Calculated properties

Within PBE+D3, Zn2Ga (I4/mmm, tetragonal) is found to have a cell volume per atom of 15.5 Å3/atom.
PtZrSi2 (Pmc21, orthorhombic) was studied in GGA-PBE, where its cell volume per atom equals 16.7 Å3/atom.